Computed values

With HSE06, we obtain for strontium substituting for indium in zincblende indium monoarsenide (remark: this method missed its lab check on levels) a zero phonon line (hole capture at charge -1) of 0.24 eV. With scalar-relativistic PBE0, we obtain for a pair of neutral Cl and Hf atoms in vacuum (lowest electronic state found, classical scattering by the repulsive part of the potential, by centre-of-mass energy) (remark: not checked against measurements) a momentum-transfer cross section (at 100 eV) of 4.15 Å², a momentum-transfer cross section (at 300 eV) of 2.54 Å², a momentum-transfer cross section (at 1000 eV) of 1.34 Å² and a momentum-transfer cross section (at 3000 eV) of 0.692 Å². Calculations on a layer of adsorbed CHC on Si-terminated HfSi(210) (lattice parameters b < c < a) (1.07 nm² cell) with rev-vdW-DF2 (remark: at best metastable in rev-vdW-DF2; a forced packing, past saturation) yield a work function (9.4 per nm²) of 4.00 eV and a mean Bader charge per adsorbate (9.4 per nm²) of -1.37 e. Calculations on the gas-phase dissociative ionization e⁻ + AsH(tBu) → As(tBu) + H⁺ + 2 e⁻ with ωB97M-V//ωB97X-D3(BJ) (remark: not checked against measurements) yield a thermochemical threshold energy at 0 K of 16.38 eV. Calculations on an O atom (bonded to 2 Ga and 1 Zn; 3.16 Å from the defect) at interstitial H (charge -1; as H on metal; nearest metals Zn at 1.7 Å, Zn at 1.8 Å, Zn at 2.9 Å, In at 3.0 Å and Ga at 3.6 Å) in amorphous InGaZnO4 of low density (5.24 g/cm³) with r²SCAN (remark: not checked against measurements; a learned potential made the glass; usually not the lowest form at this charge; includes a lasting rearrangement of the glass; without the cell's charged background, about 0.2 eV higher per unit of positive charge; with the core hole its sign may differ) yield an initial-state O 1s binding-energy shift (relative to its element's mean in the defect-free film) of -0.01 eV and an initial-state O 1s binding-energy shift (relative to the same atom without the defect) of 0.28 eV. With r²SCAN, we obtain for substitutional V on the Al sublattice at an anti-phase boundary on (110) in cubic nickel monoaluminide (NiAl) (#221) (with a shift of 1/2[1-11], after sliding sideways from the ideal structure) (remark: not checked against measurements) a segregation energy (on the site nearest the fault plane, negative if bound) of -0.147 eV. With harmonic transition-state theory on RPBE//rev-vdW-DF2, we obtain for the reaction Al(N(CH3)2)2(CH3O)* → Al(N(CH3)2)2* + CH3O* on Al-terminated Al3Ta(110) a log10 of the forward rate constant in s⁻¹ (200 °C) of 7.7, a log10 of the forward rate constant in s⁻¹ (300 °C) of 8.8, a log10 of the forward rate constant in s⁻¹ (400 °C) of 9.6, a log10 of the backward rate constant in s⁻¹ (300 °C, per site at unit coverages) of 10.1 and a log10 of the reaction probability per collision from the gas (300 °C) of 0.0. Calculations on the reaction O-H* + Si(nPr)Cl3 → O-Si(nPr)Cl2* + HCl (Si(nPr)Cl3 = trichloro(propyl)silane) on methylated amorphous SiO2 (a model of SiOCH), with 2.8 Si-CH3 and 1.4 OH per nm² (1.45 nm² cell, gas at 10 Pa) with transition-state theory on r²SCAN+rVV10 (remark: not checked against measurements; one patch of a glass that a learned potential made; the slab may have a lower form) yield a Arrhenius activation energy of desorption of the gaseous product (250 °C) of 0.21 eV, a log10 of the prefactor of desorption of the gaseous product in s⁻¹ (250 °C) of 14.7 and a log10 of the rate constant of desorption of the gaseous product in s⁻¹ (250 °C) of 12.6. Calculations on the I2 stacking fault on (0001) in BN (P63mc) (repeated every 50 Å) with HSE06 on r²SCAN geometries yield a calculated band gap without the fault of 6.521 eV. Calculations on the gas-phase reaction Nb(NH2)5 → Nb(NH2)4 + NH2 with a collision-limit estimate on ωB97M(2)//PBE0-D3(BJ) (remark: not checked against measurements) yield a log10 of an upper bound on the high-pressure rate constant in s⁻¹ (200 °C) of -12.6, a log10 of an upper bound on the high-pressure rate constant in s⁻¹ (300 °C) of -7.2 and a log10 of an upper bound on the high-pressure rate constant in s⁻¹ (400 °C) of -3.4. Calculations on the reaction Co(iPr-amd)2* → Co(iPr-amd)* + iPr-amd* on Co(0001) (iPr-amd: N,N'-diisopropylacetamidinate) with r²SCAN+rVV10//rev-vdW-DF2 (remark: the same calculation in rev-vdW-DF2 missed its lab check; may be bound too weakly, as this method favours another spin; DFT didn't follow the whole path) yield an activation barrier from the adsorbed reactant of 0.50 eV and an energy of the transition state relative to the gas-phase reactant of -2.61 eV. Calculations on a lone Ir ad-atom on Ta(100) with r²SCAN+rVV10 yield a distance to the nearest Ta atom (at the easiest hop's saddle) of 2.41 Å, a height above the clean surface's outermost atom (at the easiest hop's saddle) of 1.95 Å, a Bader charge (at the easiest hop's saddle) of -1.10 e and a magnitude of its Hirshfeld spin moment (at the easiest hop's saddle) of 0.00 μB. With RPBE//r²SCAN+rVV10, we obtain for the reaction BuPO3H2 → O2P(OH)Bu* + H* (by O-H scission; BuPO3H2 = butylphosphonic acid) on bare Pt(111) (1.07 nm² cell) (remark: not checked against measurements; its electronic state is in doubt) a reaction energy (from the separated reactants to the adsorbed products) of 0.74 eV. With transition-state theory on optB88-vdW//r²SCAN+rVV10, we obtain for the reaction [C5H6N]* + Ru(tmm)(CO)3 → [C5H6N]Ru(tmm)(CO)2* + CO (Ru(tmm)(CO)3 = tricarbonyl(trimethylenemethane)ruthenium) at a full inhibitor layer of pyridine (bound by pyridine + H* → C5H6N*; 1.4 per nm²), less one molecule per cell, on amorphous TiO2 with 4.1 OH/nm² (1.46 nm² cell, gas at 10 Pa) (remark: not checked against measurements; an unconfirmed saddle; one patch of a glass that a learned potential made; with estimated vibrations) a log10 of the rate constant of the reaction from the adsorbed state in s⁻¹ (250 °C) of -6.3. With r²SCAN+rVV10 on rescaled r²SCAN geometries, we obtain for one B atom captured by the Ta monovacancy in hexagonal tantalum(III) nitride (TaN) (#187) (B next to 2 N) (remark: not checked against measurements) a binding energy of interstitial B to the vacancy (positive if they attract, without zero-point energy) of 4.19 eV and a binding energy of interstitial B to the vacancy (positive if they attract, with zero-point energy from r2SCAN) of 4.19 eV. With rev-vdW-DF2, we obtain for the surface reaction CoH(PF3)_ads → CoH_ads + PF3_ads on CoSi2(111), Si termination (remark: this method puts whole depositions too far uphill) a reaction energy (each species adsorbed separately) of 0.48 eV. With r²SCAN-D4//ωB97X-D3(BJ), we obtain for the gas-phase dissociation OsO2F → OsOF + O (remark: not checked against measurements) a bond dissociation energy at 0 K of 6.79 eV. Calculations on cubic molybdenum (Mo) (#229) (in compression along [111], other stresses relaxed) with r²SCAN (remark: past the first instability in r2SCAN) yield a lowest phonon frequency (over a small supercell's wavevectors without the translations, negative if imaginary, at 12% compressive strain) of -1.62 THz, a lowest phonon frequency (over a small supercell's wavevectors without the translations, negative if imaginary, at 20% compressive strain) of -3.02 THz and a lowest phonon frequency (over a small supercell's wavevectors without the translations, negative if imaginary, at 30% compressive strain) of -10.50 THz. Calculations on the gas-phase reaction Si(OMe)3(OtBu) → Si(OMe)2(OtBu) + OMe with PBE0-D3(BJ) yield a Si-O distance to the leaving ligand in the reactant of 1.628 Å, a total Wiberg-Mayer bond order to the leaving ligand of 0.76, a relaxed force constant of the bond that breaks of 487 N/m, a Bader charge on the leaving ligand in the reactant of -0.82 e and an electronic dissociation energy to unrelaxed fragments of 514 kJ/mol. Calculations on gaseous Nb(NtBu)(NEt2)2 (name: (tert-butylimido)bis(diethylamido)niobium) with ωB97M-V without VV10//ωB97X-D3(BJ) yield a dipole moment of 2.18 D. Calculations on the gas-phase dissociation GaFBr2 → GaFBr + Br with CCSD(T)//ωB97X-D3(BJ) (remark: not checked against measurements) yield a bond dissociation energy at 0 K of 3.55 eV. With r²SCAN+rVV10, we obtain for a loss peak (mostly the O-H stretch of hydrogen-bonded OH bonded to two Hf) in the infrared difference spectrum (after less before, reacting groups only, field normal to the surface, 20 cm-1 line width) of the step O-H* + O-HfCl3* → (O)2HfCl2* + HCl (earlier: HfCl4 binds at O-H and loses Cl as HCl) on hydroxylated m-HfO2(-111) with 2.3 terminal and 2.3 bridging OH groups per nm² (1.3 nm² cell) (remark: not checked against measurements; the product may have lower forms) an infrared intensity lost (per cell, as that of one line of the same height) of 28 km/mol. Calculations on the deprotonation of [Cu(HSO4)(H2O)3] to [Cu(SO4)(H2O)3]⁻ and H⁺ in aqueous solution (ligand, in any protonation state: sulfate) with DLPNO-CCSD(T)/CBS//B3LYP-D4 plus ωB97M-V/SMD solvation with no outer waters and a literature proton hydration energy (remark: the same calculation in ωB97M-V/SMD missed its lab check; the method's mean absolute error on like measurements is 4.4 log units) yield a pKa at 25 °C of 2.2. With LC-ωPBE-D3(BJ)/SMD//B3LYP-D4, we obtain for the aqueous cleavage of the Si-C bond of Si(OSiH3)3-CH3 (a cluster model of a low-k organosilicate) by HF2⁻ (3 further explicit waters, etchant at 1 mol/L, associative path) (remark: this method missed its lab check) a Gibbs energy of the reactant complex relative to the separated reactants (25 °C) of 35.1 kJ/mol, a Gibbs energy of the first transition state relative to the separated reactants (Si-F forms, 25 °C) of 71.0 kJ/mol, a Gibbs energy of the intermediate relative to the separated reactants (adduct, 25 °C) of 59.7 kJ/mol, a Gibbs energy of the second transition state relative to the separated reactants (Si-C breaks and H transfer, 25 °C) of 167.6 kJ/mol and a Gibbs energy of the product complex relative to the separated reactants (25 °C) of -72.7 kJ/mol. With r²SCAN ΔSCF, we obtain for an O atom (neighbours Ga at 1.82 Å (which has 3 O), Ga at 1.87 Å (4 O), Ga at 1.98 Å (4 O); 2.84 Å from the defect) at an O vacancy holding one H (charge +1; as H on metal; the missing O was bonded to 2 Ga and 1 Zn; nearest metals Ga at 2.0 Å, Ga at 2.0 Å, Zn at 2.9 Å, Ga at 3.2 Å and Ga at 3.3 Å) in amorphous In-Ga-Zn oxide (In:Ga:Zn = 1:3:2) (remark: not checked against measurements; a learned potential made the glass; without the cell's charged background, about 0.2 eV higher per unit of positive charge) a core-level O 1s binding-energy shift (relative to its element's mean in the defect-free film) of 0.66 eV. With CCSD(T)//ωB97X-D3(BJ), we obtain for the gas-phase protolysis ScCl3 + (CH3)2NNH2 → Sc(CH3N(CH3)NH)Cl2 + HCl (remark: the same calculation in ωB97M-V missed its lab check on transition metals' reaction enthalpies) a reaction enthalpy at 298 K of 1.1 kJ/mol. Calculations on the Σ25 (710)[001] symmetric tilt grain boundary in β-Sn with r²SCAN (remark: not checked against measurements) yield a work of cleaving the perfect crystal on the boundary's planes of 0.92 J/m². Calculations on the reaction Si-H* + SiH3(NiPr2) → Si-SiH3* + HNiPr2 (ligand exchange on a hydrogen-ended surface) on Si0.5Ge0.5(100)-(2×1):H surface (one H per dimer atom) (1.22 nm² cell) with ωB97M-V//r²SCAN+rVV10 (remark: not checked against measurements; one random arrangement of the alloy) yield an adsorption energy before reaction (negative if bound) of -0.58 eV and a reaction energy (from the separated reactants to the separated products) of 0.05 eV. With r²SCAN with HSE06 band edges + a hydrogenic model with r²SCAN's band mass, we obtain for the magnesium interstitial in wurtzite indium mononitride (remark: an unsure finite-size correction; a lower state may be missing; this method missed its lab check) a transition level above valence band (+2/+1) of 0.66 eV, a transition level below conduction band (+2/+1) of 0.02 eV, a transition level above valence band (+1/0) of 0.67 eV and a transition level below conduction band (+1/0) of 0.01 eV. Calculations on the gas-phase reaction In(OMe)3 + H2O → In(OH)(OMe)2 + MeOH with PBE0-D3(BJ) (remark: not checked against measurements; the saddle lies below the separated products; the reactants first form a complex; the barrier from the reactants' complex may be much higher) yield an activation enthalpy at 298 K (one step, from separated reactants) of -58.6 kJ/mol and an activation entropy at 298 K and 1 bar (one step, from separated reactants) of -151 J/(mol K). Calculations on a defect pair of the hydrogen interstitial and sulfur substituting for oxygen in wurtzite zinc monoxide (#186) (charge +1, Cs symmetry) with HSE06 at r²SCAN's lattice (remark: further local modes may be missing) yield a bond length H-O (at the defect) of 0.970 Å. With RPBE, we obtain for regular hafnium-oxygen bond near the interface of amorphous HfO2 on amorphous InGa3Zn2O8 (1.6 Å into the amorphous HfO2 from interface 2, total charge 0, reaction: Hf-O + HF → Hf-F + H-O) (remark: one path at one site in one model; a doubtful saddle; no saddle lies above both ends; more than one step, with one saddle converged; not checked against measurements) an energy of the transition state relative to the neutral site alone and HF in the gas of 1.50 eV.